Compound	Symmetry	Functional	Mean atomic volume [Å3/atom]
HgPbSTe	R3m	DFT-PBE	34.4